Within ωB97M-V/SMD//B3LYP-D4, the first intermediate in the aqueous cleavage of the Si-N bond of SiF3-N(SiH3)2 (a cluster model of silicon nitride) by water (no further explicit waters, etchant at 1 mol/L, associative path; at this point: adduct) is found to have a Wiberg bond order between the central Si and the leaving N of 0.79, a charge of the central Si in Knizia's intrinsic atomic orbital scheme of 2.01 e, a q_IAO(leaving N) of -1.35 e and a Si–O Wiberg index for the newly created bond of 0.27.
A Si atom (bonded to H and 3 N) of intact adsorbed SiH(NMe2)3 on bare, unpassivated (001) surface of the C54 polymorph of TiSi2 (adsorbed at a surface density of 0.64 × 10¹⁴ per cm²) was studied in r2SCAN ΔSCF on r2SCAN+rVV10 geometries (remark: not checked against measurements; the thin slab distorts; the surface is metastable, as it has a lower form; the hole is probably overscreened in this small cell), where its core-level Si 2p3/2 binding-energy shift (relative to Si bonded to H and 3 N in gaseous SiH(NMe2)3, after adding the adsorbate-free surface's work function) equals -0.37 eV and its final-state (screening) part of the Si 2p3/2 shift (relative to Si bonded to H and 3 N in gaseous SiH(NMe2)3, after adding the adsorbate-free surface's work function) equals -1.73 eV.
NiAl3 (Pnma, orthorhombic) (cementite-type structure, axes c < a < b, in shear on (110) along [001], other stresses relaxed) was studied in r2SCAN, where its volume strain εV under 13.1% applied shear strain equals 0.7 %.
A surface W atom (bonded to 10 W, and to F of the adsorbate; 0.1 Å above the adsorbate-free surface's top heavy atom; one of 4 alike) beside reacted CF3 (split into CF (on W) and 2 × F (on W)) on clean W(110) surface (adsorbed at a surface density of 0.88 × 10¹⁴ per cm²) was studied in RPBE ΔSCF on r2SCAN+rVV10 geometries (remark: its lab check passed, but had no case like this; other products may be lower), where its W 4f7/2 binding energy (referenced to the Fermi level, calibrated to one measured line) equals 31.39 eV and its ΔBE(W 4f7/2) vs. the substrate peak equals 0.00 eV.
Within HSE06 ΔSCF on r2SCAN geometries, the nearest metal to an H on metal at an O vacancy holding one H (charge -1; with two electrons trapped on metals) in amorphous oxide with a metal composition of In:Ga:Zn = 3:1:1 (remark: not checked against measurements; a learned potential made the glass; most sites may ionize in a larger cell; some sites include a lasting rearrangement of the glass; most sites are probably less stable than at charge +1) is found to have a 1σ spread of the Ga 2p core-level binding-energy shift over 5 sites where that atom is Ga of 0.27 eV and a 1σ spread of the In 3d core-level binding-energy shift over 11 sites where that atom is In of 0.19 eV.
Within RPBE, bismuth at the Σ13 (510)[001] symmetric tilt boundary of body-centered cubic Mo (areal solute density 1/0.76 nm⁻²) (remark: the same calculation in r2SCAN missed its lab check) is found to have an impurity segregation energy from substitutional solution in bulk molybdenum, energetically most favourable site (negative if bound) of -1.90 eV.
the Pd atom at the [1-210]-axis symmetric tilt grain boundary on the (10-11) plane of hcp Ru (areal solute density 1/0.66 nm⁻²) was studied in RPBE (remark: only its sign in r2SCAN was checked against measurements), where its Rice-Wang change in cleavage work per impurity atom (negative when embrittling), impurity left in place on cleavage equals -0.81 eV.
the gas-phase dissociative electron attachment e⁻ + BMe2(CH2tBu) → BMe(CH2tBu)⁻ + CH3 was studied in CCSD(T)//ωB97X-D3(BJ) (remark: not checked against measurements), where its thermochemical threshold at 0 K equals 3.99 eV.
Within r2SCAN+rVV10//rev-vdW-DF2, the formation of SiHCl2* and Cl* from SiHCl3* on the Ni/Si-terminated NiSi(111) slab with Ni preadsorbed at an areal density of 7.8 nm⁻² (1.16 nm² surface supercell) (remark: not checked against measurements; an adsorbed state may be short-lived; it may split as it lands) is found to have a reaction energy for separately adsorbed reactants and products of -1.19 eV.
Within r2SCAN, Mo5Si3 (I4/mcm) (W5Si3-type structure, in tension along [100], other stresses relaxed) (remark: this method missed its lab check) is found to have a tensile σ_ideal (first true-stress peak) of 25.1 GPa and a σ_ideal/E of 0.069.
The reaction AsH2C(CH3)3(g) → AsHC(CH3)3* + H* (dissociative adsorption; AsHC(CH3)3 goes to the Ge rest atom and H to the Ge adatom) at an adatom and the nearest rest atom (bare Ge and bare Ge) on unpassivated Ge(111)-2×2 surface with germanium adatoms (surface cell area 1.66 nm²) was studied in rev-vdW-DF2//r2SCAN+rVV10 (remark: r2SCAN+rVV10 missed its lab check on barriers), where its activation energy from the adsorbed state equals 0.13 eV, its ETS − E(separated reactants) equals -0.21 eV, its energy barrier of the reverse step equals 0.70 eV and its energetic span of the reaction path (largest rise from any state to a later one) equals 0.13 eV.
an extra Fe atom in fluorosilicate glass (SiOF) with 7% F (charge +2, Fermi level at mid-gap, mean over cells' lowest sites) was studied in PBEsol on r2SCAN geometries (remark: not checked against measurements; the glass is a bond-switching model), where its insertion energy relative to bulk Fe equals 4.67 eV and its E_sol (ref. free Fe atom) equals -0.98 eV.
A N-for-O substitution complexed with a Zn-for-Al substitution in corundum (Al2O3) (charge +1, spin 1/2, about C1 symmetry, nucleus: Zn with 4 O at 1.84 to 2.01 Å and 1 N at 2.22 Å, part of the defect, 2.22 Å from the atom with the most spin) was studied in HSE06 (remark: this charge is never the stable one; the isotropic part lacks core polarization), where its zinc-67 hyperfine interaction along the principal axis of weakest coupling equals -11.9 MHz, its ⁶⁷Zn principal hyperfine coupling constant (intermediate in magnitude) equals -14.9 MHz and its principal component of A(⁶⁷Zn) with the largest absolute value equals -22.4 MHz.
Within B2GP-PLYP-D3(BJ)//ωB97X-D3(BJ), gaseous CoH(iPr-amd) (name: (N,N'-diisopropylacetamidinato)hydridocobalt) (remark: not checked against measurements; a ground state's spin is unsure) is found to have an adiabatic ionization potential of 7.38 eV.
Within HISS, In on Zn's site next to a vacancy of O in wurtzite ZnO (P63mc) (net spin 0 μB at charge +3 and 1 μB at charge +2, in a metastable form at charge +2) (remark: one charge is never the lowest (negative U); the pair isn't bound at some charges; such values missed their lab check) is found to have a lattice relaxation energy in charge state +3, starting from the relaxed structure of charge state +2 of 1.65 eV.
Within HSE06 ΔSCF on r2SCAN geometries, an In atom (neighbours O at 2.10, 2.12, 2.14, 2.22, 2.24 and 2.32 Å; nearest metal In at 3.07 Å; 2.73 Å from the defect) at interstitial H (charge +1; as a hydroxyl; nearest metals Zn at 2.4 Å, Ga at 2.4 Å, In at 2.6 Å, In at 2.6 Å and In at 2.7 Å) in amorphous oxide with a metal composition of In:Ga:Zn = 1:2:1 (remark: not checked against measurements; a learned potential made the glass; without the cell's charged background, about 0.2 eV higher per unit of positive charge) is found to have a core-electron binding energy shift ΔCEBE of In 3d from the In mean in the defect-free film of 0.16 eV.
The etch step (*O)3SiF + HF(g) → (*O)2SiF2 + *OH (HF breaking the Si-O back bond, with a neighbouring group of the surface as the proton's relay) on amorphous SiO2 with a free OH density of 1.4 nm⁻² (1.45 nm² slab cell, reaction at the Si with starting bonds of 1.58 Å to F and 1.63, 1.63 and 1.65 Å to O, of which the 1.63 Å one is cleaved) was studied in r2SCAN+rVV10 (remark: one patch of a glass that a learned potential made; one site of one small amorphous model; other bonds change too; the surface is metastable, as it has a lower form), where its length of the newly formed Si–F bond in the product equals 1.58 Å, its shorter formed O–H bond length, final state equals 0.96 Å and its dFS(O-H), longer of two new bonds equals 0.96 Å.
the short-circuited Mo(110)/Pca2_1-Hf0.5Zr0.5O2(001)/Mo(110) heterostructure (10 cation layers, ordered cation arrangement, mismatch taken up by straining the bcc Mo, abrupt interfaces, no domain walls, P = 0 taken at cubic fluorite) was studied in PBEsol with a finer k-mesh on r2SCAN+rVV10 geometries (remark: the same calculation in r2SCAN+rVV10 missed its lab check; includes any change in the interface's bonding), where its change in the interfacial barrier EC − EF on ferroelectric switching (P away from minus toward the electrode) equals 0.11 eV.
a Si vacancy near the interface of Al2O3 on Si(001) (3.0 Å into the Si from interface 2, the lower (001) face of Si against Al2O3, at a site bonded to 4 Si) was studied in TASK (remark: one site in one model; includes a wider rearrangement of the stack; the same calculation in HSE06 missed its lab check), where its Et − Ev (-1/-2), Si equals 0.72 eV.
A Ga atom (bonded to 4 O; 3.70 Å from the defect) at an O vacancy holding two H (charge 0; as two H on metals; the missing O was bonded to 2 In and 2 Zn; nearest metals Zn at 1.8 Å, In at 2.2 Å, In at 2.4 Å, Zn at 2.6 Å and Ga at 3.3 Å) in amorphous oxide with a metal composition of In:Ga:Zn = 1:1:2 was studied in HSE06 on r2SCAN geometries (remark: such values missed their lab check; a learned potential made the glass), where its ⁷¹Ga quadrupole coupling constant (C_Q) equals -23.6 MHz.
Within HSE06, a Mo-for-Ta substitution in Aurivillius-phase SrBi2Ta2O9 (Cmc21, orthorhombic) (chemical potentials referenced to the elemental phases) (remark: a hybrid suits this metal reservoir poorly; not checked against measurements) is found to have a defect formation energy E^f for a mid-gap Fermi level of 3.26 eV, a favoured charge state with the Fermi energy at the middle of the band gap of 1 e, an energy of formation for net charge +1 with the electron chemical potential at the VBM of 1.38 eV, an energy of formation for net charge 0 with the electron chemical potential at the VBM of 3.83 eV and an energy of formation for net charge -1 with the electron chemical potential at the VBM of 7.24 eV.
Within HSE06 on r2SCAN+rVV10 geometries, antipolar orthorhombic (Pbca) Hf0.5Zr0.5O2 with Al on 12.5% of the cation sites and compensating vacancies on 3.12% of the O sites (clamped to the polar phase's (001) plane at -2% biaxial strain, in its own lowest orientation, one quasi-random Hf14Zr14Al4O62 cell) (remark: not checked against measurements) is found to have an energy difference ΔE w.r.t. the monoclinic (m) film of 58.0 meV per formula unit.
Within RPBE on r2SCAN geometries, Cd migration by the vacancy mechanism in IrAl (Pm-3m) (on Ir's site, paired with a vacancy of Ir) (remark: not checked against measurements) is found to have a binding energy of the solute–vacancy pair (positive values mean binding) of 0.10 eV.
a single Nb atom inserted into an amorphous SiN:H network with 20 at.% H (charge state +1, EF at midgap, averaged over the lowest-energy site of each cell) was studied in HSE06 on r2SCAN geometries (remark: not checked against measurements; the glass is a bond-switching model), where its E_sol (ref. free Nb atom) equals -4.97 eV.